DFT results

Within LC-ωPBE-D3(BJ)/SMD//B3LYP-D4, the aqueous cleavage of the Al-O bond of [Al(OH)(H2O)4-OH2]²⁺ by water (3 further explicit waters, in pure water, water exchange) (remark: this method missed its lab check; the change with temperature is unreliable; continuum solvation is poor at so high a charge; ωB97M-V's barriers on metals are below measured ones) is found to have a log10 of the Eyring rate per bond in s⁻¹ (80 °C, in pure water) of 8.1 and a log10 of the Eyring rate per bond in s⁻¹ (160 °C, in pure water) of 8.5.
Within B2GP-PLYP-D3(BJ)//ωB97X-D3(BJ), the removal of one chlorine atom from an isolated C2F5Cl molecule to leave C2F5 (parent molecule: chloropentafluoroethane) (remark: not checked against measurements) is found to have a bond dissociation energy at 0 K of 3.49 eV.
Na on the Al site in YAl3N4 (Cm) (chemically ordered alloy, 2a site, 4 N neighbors, mean bond length 1.95 Å) was studied in r2SCAN with HSE06 band edges (remark: a further charge may be stable), where its highest stable charge equals 0.00 e and its lowest stable charge equals -2 e.
A Cl atom (bonded to 2 Zn of the surface) of reacted MoO2Cl2 (split into ClMoO2 (on Ga and O) and Cl (on Zn)) on bare amorphous InGaZnO4 (coverage 0.86 per nm²) was studied in PBEsol ΔSCF on r2SCAN+rVV10 geometries (remark: not checked against measurements; one small patch, and a learned potential made the glass; other products may be lower), where its core-level Cl 2p3/2 binding-energy shift (relative to Cl bonded to Mo in gaseous MoO2Cl2) equals -1.95 eV.
N on O's site in α-quartz SiO2 (P3221) (charge +1, spin 1, about C1 symmetry, nucleus: O with 2 Si at 1.59 to 1.63 Å, 2.57 Å from the atom with the most spin) was studied in HSE06 (remark: HSE06, which gave the structure, may spread the hole too far), where its principal ¹⁷O hyperfine value (smallest in size) equals -5.85 MHz, its principal ¹⁷O hyperfine value (middle in size) equals -7.26 MHz, its principal ¹⁷O hyperfine value (largest in size) equals -18.4 MHz and its core-polarization part of the isotropic ¹⁷O hyperfine coupling equals 3.47 MHz.
an intermediate of the gas-phase ligand exchange Rh(C2H4)2(acac) + Al(CH3)3 → Rh(C2H4)2(CH3) + Al(acac)(CH3)2 (singlet, with both the old and the new bonds; acac: acetylacetonate) was studied in ωB97X-D3(BJ), where its Al-O distance (bond that the reaction forms) equals 1.84 Å and its Al-O Mayer bond order (bond that the reaction forms) equals 0.68.
Within rev-vdW-DF2//r2SCAN+rVV10, the reaction Ru(dmpd)2 → C14H21Ru* + H* (by C-H scission; Ru(dmpd)2 = bis(2,4-dimethylpentadienyl)ruthenium) at a full inhibitor layer of aniline (bound by aniline → C6H6N* + ½ H2; 1.9 per nm²), less one molecule per cell, on pristine Ru(0001) (1.57 nm² supercell) (remark: not checked against measurements) is found to have a transition-state energy (relative to the separated reactants) of -1.98 eV, an activation barrier (from the adsorbed state) of 0.04 eV, a shift of the transition-state energy by the inhibitor (inhibited less uninhibited surface, each at its best site) of 0.97 eV and a reaction energy (from the separated reactants to the adsorbed products) of -2.69 eV.
Within r2SCAN, interstitial Mg in cubic BAs (F-43m) (in the lowest form on its migration path) (remark: not checked against measurements) is found to have an isotropic principal value of the elastic dipole (positive if it expands the crystal) (charge +2, Fermi level at the valence band top) of 15.8 eV.
the gas-phase dissociation WF5(OH) → WF5 + OH was studied in r2SCAN-D4//ωB97X-D3(BJ) (remark: not checked against measurements), where its bond dissociation energy at 0 K equals 4.39 eV.
Within PBEsol, La3Ga4Cl (I4/mcm) (r2SCAN structure) is found to have a mean Fermi velocity of 4.27 ×10⁵ m/s.
Within PBE0-D3(BJ)//ωB97X-D3(BJ), dissociative electron capture by gaseous ZrCl(NH2)2 to give Zr(NH2)2⁻ and atomic chlorine (remark: not checked against measurements) is found to have a thermochemical threshold energy at 0 K of 5.03 eV.
Within scalar-relativistic LDA, a free pair of neutral titanium and ruthenium atoms (spin treatment: unrestricted, state: lowest found) (remark: unlike r2SCAN's) is found to have a net number of unpaired spins (0.3 Å apart) of 0.00, a net number of unpaired spins (0.35 Å apart) of 0.00, a net number of unpaired spins (0.45 Å apart) of 2 and a net number of unpaired spins (0.5 Å apart) of 2.
Interstitial Au in β-Si3N4 (P63/m) (in its lowest form at each charge) was studied in HSE06 (remark: not checked against measurements), where its relaxation volume (charge 0) equals 5.2 Å³.
Within scalar-relativistic r2SCAN, an isolated pair of neutral Rb and Au atoms (lowest electronic state found) is found to have an energy of the next electron configuration found above the lowest (0.35 Å apart) of 0.77 eV, an energy of the next electron configuration found above the lowest (0.45 Å apart) of 0.61 eV, an energy of the next electron configuration found above the lowest (0.5 Å apart) of 0.15 eV, an energy of the next electron configuration found above the lowest (0.6 Å apart) of 0.35 eV, an energy of the next electron configuration found above the lowest (0.7 Å apart) of 0.27 eV and an energy of the next electron configuration found above the lowest (0.8 Å apart) of 0.38 eV.
Within r2SCAN, O diffusion along the Σ11 (113)[1-10] symmetric tilt grain boundary in fcc Rh (remark: this method missed its lab check) is found to have an energy of the substitutional O above the most stable state of O there of 0.51 eV and an energy of the interstitial O above the most stable state of O there of 0.00 eV.
Within HSE06, a Si dangling bond (backed by three Si) near the interface of SiO2 on Si(001) under 1.5% biaxial compression (interface 2, 0.9 Å on the Si side, Fermi level at the Si valence-band top, referenced to H2 molecules) (remark: one site in one model; not checked against measurements) is found to have a formation energy from the H-passivated site (charge +1) of 1.32 eV, a formation energy from the H-passivated site (charge 0) of 1.10 eV and a formation energy from the H-passivated site (charge -1) of 1.90 eV.